Simulation summary

According to HISS, the (1 1 0) surface of Ti2FePtSb2 in I-42d, tetragonal (8.5 Å thick film) has an electron affinity χ of 3.87 eV.

At the MS-PBEl level, a freestanding sheet of HfZrTi2Se8 in C2/m, monoclinic (1L) shows an electron affinity χ of 5.18 eV.

At the HSE06 level, the (11-20) surface of CsGaBiH in P3m1, trigonal (13.6 Å thick film) shows an electron affinity χ of 2.34 eV.

According to rev-vdW-DF2, the (0 0 1) surface of BaMgS2 in Pnma, orthorhombic (13.8 Å thick film) (remark: doubtful: the cell's symmetry or starting geometry may have kept it from a lower structure) has an electron affinity χ of 3.59 eV.

At the HISS level, the (11-20) surface of TlNiGaF6 in P312, trigonal (7.8 Å thick film) shows an electron affinity χ of 2.55 eV.

At the LAK level, the (1 0 0) surface of Na2PdH4 in I4/mmm, tetragonal (13.1 Å thick film) shows an electron affinity χ of 3.31 eV.

At the HSE03 level, the (001) surface of Y2OS2 in P21/c (6.7 Å film) shows an electron affinity χ of 3.24 eV.

According to PBEsol, the (1 1 0) surface of cubic LiI (8.4 Å thick film) has an electron affinity χ of 2.13 eV. When LiI (Fm-3m) is measured, the electron affinity is 1.4 eV.

At the HSE03+SOC level, a freestanding sheet of SnPt3S8 shows an electron affinity χ of 4.49 eV.

At the HSE06 level, the (100) surface of Co2Ge3O8 in C2/m (14.3 Å film) shows an electron affinity χ of 2.25 eV.

At the HISS level, a sheet of VSe2 in R3m (2 layers) (remark: doubtful) shows an electron affinity χ of 5.64 eV.

At the rVV10 level, a sheet of Na2ZrCl6 in R-3 (2 layers) shows an electron affinity χ of 4.52 eV.

At the HSE06 level, the (1 0 0) surface of MgHg4STe4 in I-4m2, tetragonal (4.5 Å thick film) shows an electron affinity χ of 4.08 eV.

According to r2SCAN, the (11-20) surface of Sr2Au2PAs in P-6m2, hexagonal (8.8 Å thick film) has an electron affinity χ of 3.08 eV.

At the BLYP level, the (1 0 0) surface of ZrHgS2 in C2/c, monoclinic (6.2 Å thick film) shows an electron affinity χ of 4.06 eV.

At the rVV10 level, a freestanding sheet of FeC6Sn2N6 in P-3, trigonal (1L) shows an electron affinity χ of 1.83 eV.